| Compound | System | Method | Remark | Result |
|---|---|---|---|---|
| bare Cu(111) | reaction SiMe2(C2H4CF3)(NMe2) → C7H15F3NSi* + H* (by C-H scission; SiMe2(C2H4CF3)(NMe2) = (dimethylamino)dimethyl(3,3,3-trifluoropropyl)silane), 0.88 nm² cell | optB88-vdW//r2SCAN+rVV10 | not checked against measurements | ΔE, separated reactants → adsorbed products -0.24 eV |
| the gas-phase dissociation SiH3(NsBu2) → SiH3 + NsBu2 | - | PBE0-D3(BJ)//ωB97X-D3(BJ) | not checked against measurements | BDE(0 K) 3.51 eV |
| wurtzite aluminium nitride | interstitial O atom (O(i)), charge -1, spin 1/2, about Cs symmetry, nucleus: Al with 1 O at 1.73 Å and 3 N at 1.88 Å, 3.14 Å from the atom with the most spin | hybrid DFT (HSE06) | this charge is never the stable one; the isotropic part lacks core polarization | ²⁷Al isotropic hyperfine coupling constant -8.75 MHz; axial hyperfine coupling constant b of ²⁷Al with A∥ = a + 2b 1.03 MHz |
| CCl2⁻ formation by electron attachment to gas-phase CCl2I with loss of a neutral iodine atom | - | r2SCAN-D4//ωB97X-D3(BJ) | not checked against measurements | thermochemical onset at 0 K 0.05 eV |